HfTi2VO8 (space group P-4m2, tetragonal) (+3.6% biaxial strain in the (001) plane, other dimensions held) was studied in GGA-PBEsol, where its N(E) within ~0.4 eV of EF equals 0.298 states/eV per atom, its spin polarisation of the electronic states near the Fermi level equals 85.67 %, its largest atomic spin magnetic moment equals 0.941 μ_B and its average in-plane stress (tensile positive) equals 13.99 GPa.
Within DFT-LDA, CdPb3Cu2O6 (space group P4mm) (on the lattice of CdSn3Cu2O6) is found to have a N(E) within ~0.4 eV of EF of 0.237 states/eV per atom and a spin polarisation of the electronic states near the Fermi level of -4.69 %.
Within r2SCAN meta-GGA, Au2In6Sn (space group P-3m1, trigonal) (P-3m1 order with 17% unlike pairs) (remark: doubtful) is found to have a N(E) within ~0.4 eV of EF of 0.309 states/eV per atom.
TaW2MoSe8 (space group Pmm2, orthorhombic) (-1% biaxial strain in the (010) plane) was studied in GFN1-xTB (tight binding), where its N(E) within ~0.4 eV of EF equals 0.294 states/eV per atom, its E(ε) − E(0) equals 2.236 meV/atom and its average in-plane stress (tensile positive) equals -1.925 GPa.
BaSrMg4 (space group P6_3mc, hexagonal) was studied in GGA-PBEsol (remark: doubtful), where its N(E) within ~0.4 eV of EF equals 0.805 states/eV per atom.
Nb2Mo2SSe7 (space group P3m1) was studied in DFT-LDA, where its N(E) within ~0.4 eV of EF equals 0.388 states/eV per atom.
Within GGA-PBEsol, LaIr3GeSi (space group P6/mmm) (-3% biaxial strain in the (0001) plane) (remark: doubtful) is found to have a N(E) within ~0.4 eV of EF of 0.322 states/eV per atom.
Within LAK, Ta4NbVN6 (space group P-6) (at 5 GPa) is found to have a N(E) within ~0.4 eV of EF of 0.143 states/eV per atom.
Within r2SCAN meta-GGA, Ta5HfC3Si3 (space group Cm) (-3% biaxial strain in the (001) plane) is found to have a N(E) within ~0.4 eV of EF of 0.358 states/eV per atom.
ZrMoN2 (space group P-6, hexagonal) was studied in GGA-PBEsol, where its N(E) within ~0.4 eV of EF equals 0.195 states/eV per atom.
MoCu5 (space group P6_322, hexagonal) was studied in GGA-PBEsol (remark: doubtful: the average over energy may be far from the value at the Fermi level itself, and can even change the other way), where its N(E) within ~0.4 eV of EF equals 0.766 states/eV per atom.
Within AM05, La3Sn4 (space group Cmcm, orthorhombic) (-2.25% uniaxial strain along [010]) is found to have a N(E) within ~0.4 eV of EF of 0.535 states/eV per atom.
Within WC, MoReS2Te2 (space group Imm2, orthorhombic) (+2.4% biaxial strain in the (001) plane) (remark: doubtful: the average over energy may be far from the value at the Fermi level itself, and can even change the other way) is found to have a N(E) within ~0.4 eV of EF of 0.431 states/eV per atom.
TiMo2ReS8 (space group Imm2, orthorhombic) was studied in PBE+D3(BJ), where its N(E) within ~0.4 eV of EF equals 0.186 states/eV per atom.
Within GGA-PBE, Co3NiSi8 (space group Pm-3m, cubic) (remark: doubtful) is found to have a N(E) within ~0.4 eV of EF of 0.292 states/eV per atom.
Within DFT-LDA, La5Si3 (space group I4/mcm, tetragonal) is found to have a N(E) within ~0.4 eV of EF of 0.910 states/eV per atom.
WTe3O12 (space group Pmm2, orthorhombic) was studied in rVV10 (remark: doubtful: the average over energy may be far from the value at the Fermi level itself, and can even change the other way), where its N(E) within ~0.4 eV of EF equals 0.268 states/eV per atom.
Within PBE+D3(BJ), SnW3Se6Te2 (space group Pm, monoclinic) is found to have a N(E) within ~0.4 eV of EF of 0.262 states/eV per atom.
CrTiNbN3 (space group P-3m1, trigonal) was studied in RPBE, where its N(E) within ~0.4 eV of EF equals 0.432 states/eV per atom, its spin polarisation of the electronic states near the Fermi level equals -1.33 % and its largest atomic spin magnetic moment equals 2.296 μ_B.
μ-Mo6Co7 (+1.6% biaxial strain in the (0001) plane, other dimensions held) was studied in WC, where its N(E) within ~0.4 eV of EF equals 1.202 states/eV per atom, its spin polarisation of the electronic states near the Fermi level equals -6.20 % and its largest atomic spin magnetic moment equals 1.127 μ_B.
Within GGA-PBE, Ni7AuIn4 (space group P-6m2, hexagonal) (at 8 GPa) is found to have a N(E) within ~0.4 eV of EF of 0.644 states/eV per atom.
Within PBEsol+SOC, Lu2ScTl9 (space group P-3m1, trigonal) is found to have a N(E) within ~0.4 eV of EF of 0.523 states/eV per atom.
TiTaAl2 (space group P3m1, trigonal) (-2.4% biaxial strain in the (0001) plane) was studied in GGA-PBE (remark: doubtful: the average over energy may be far from the value at the Fermi level itself, and can even change the other way), where its N(E) within ~0.4 eV of EF equals 0.843 states/eV per atom.
W2GeSiO8 (space group I-4) was studied in r²SCAN+rVV10, where its N(E) within ~0.4 eV of EF equals 0.395 states/eV per atom.